non-crystalline SiCN hydrogenated to 39 at.% H (cell formula Si36N22C28H54), reaction Si-H + CH3OH → Si-OCH3 + H2 of one molecule with one Si-H bond, search over bonds of this kind, lowest result / PBE0-D3(BJ) on r²SCAN+rVV10 geometries (remark: the same calculation in r2SCAN+rVV10 missed its lab check on reaction energies; the glass is a bond-switching model) / ΔE_rxn (vs. free molecule + empty glass, by-product removed to the gas phase, negative = favourable) -1.11 eV
monoclinic (P21/c) ZrO2 with Ge on 3.12% of the cation sites and Ti on 3.12% of the cation sites, stress-free, one quasi-random Zr30GeTiO64 cell / LDA / direction-averaged clamped-strain static permittivity 20.1 / minimum principal static dielectric constant (clamped, constant strain) 16.4 / intermediate principal low-frequency dielectric constant at constant strain, ionic plus electronic 20.7 / largest principal low-frequency dielectric constant, clamped (fixed strain) 23.1
the reaction SiI2N(C(CH3)(NCH3))(CH3)* → SiIN(C(CH3)(NCH3))(CH3)* + I* on Si-terminated NiSi2(111) / RPBE//rev-vdW-DF2 (remark: no saddle was found on the path) / activation energy along the proposed path, from the adsorbed reactant 0.00 eV
Ge–Si bond oxidation in Ge(SiH3)(OH)2-SiH3 (SiGe model cluster) by aqueous HO2⁻, 1 further explicit water, etchant at 1 mol/L, multistep oxidation / LC-ωPBE-D3(BJ)/SMD//B3LYP-D4 (remark: this method missed its lab check; with so few waters the separated reactants lie too high, so the etchant seems too reactive) / G(reactant complex) − G(separated reactants) at 25 °C 8.6 kJ/mol / Gibbs free energy of the first transition state (Si-O bond formation) relative to the separated reactants at 25 °C 18.8 kJ/mol / G(INT1) − G(separated reactants) at 25 °C with the bond intact -2.5 kJ/mol / relative Gibbs free energy of intermediate 2 at 25 °C (bond broken and not replaced, separated reactants = 0) 3.0 kJ/mol / Gibbs energy of the third transition state relative to the separated reactants (Ge-O forms and O-O breaks, 25 °C) 47.5 kJ/mol / Gibbs free energy of the product complex relative to the separated reactants at 25 °C -454.6 kJ/mol
InGaZnO4 quenched into the amorphous state at 270 K ps⁻¹, O atom (bonded to 1 In, 1 Ga and 1 Zn; to 1 In, 2 Ga and 1 Zn without the defect; 3.89 Å from the defect) at interstitial H (charge -1; as a hydroxyl; nearest metals Zn at 2.6 Å, In at 2.6 Å, In at 2.7 Å, Ga at 3.0 Å and In at 3.4 Å) / r2SCAN (remark: not checked against measurements; a learned potential made the glass; metals trap two of the electrons, and in HSE06 such forms are almost never as stable as charge +1; without the cell's charged background, about 0.2 eV higher per unit of positive charge; with the core hole its sign may differ) / initial-state O 1s binding energy relative to the average for oxygen in the defect-free film -0.09 eV / initial-state oxygen 1s core-electron binding energy minus that of the same atom without the defect -0.55 eV
Cs + W system (two neutral atoms in free space), lowest unrestricted SCF solution located / scalar-relativistic r²SCAN / ⟨S^2⟩ at 1.5 Å separation 3.76 / ⟨S^2⟩ at 1.6 Å separation 3.77 / ⟨S^2⟩ at 1.8 Å separation 3.78 / ⟨S^2⟩ at 2 Å separation 8.78 / ⟨S^2⟩ at 2.2 Å separation 8.80 / ⟨S^2⟩ at 2.4 Å separation 8.81
ZrO2:Mn (Pca2₁, 6.25% cation-site substitution, 3.12% of O sites vacant for charge balance), zero external stress, one special quasi-random Zr30Mn2O62 cell, domain-wall-free switching with interchange of the spacer and polar layers / r²SCAN+rVV10 (remark: this method missed its lab check; real films switch at far lower fields) / ideal coercive field from the steepest point of the switching energy profile, forward 7.9 MV/cm / backward intrinsic coercive field (maximum-slope estimate from the switching path) 3.6 MV/cm
clean Si(001)-(2×1) apart from the reaction site, reaction H* + H* → H2(g) (recombinative desorption) at facing atoms of two dimer rows (Si-H and Ge-H), surface cell area 2.36 nm² / r²SCAN+rVV10 (remark: this method missed its lab check on barriers; a bare dimer is flat rather than buckled in some state; a spin crossing wasn't calculated; a state with two lone dangling bonds may have a lower, spin-polarized form) / energy barrier 2.26 eV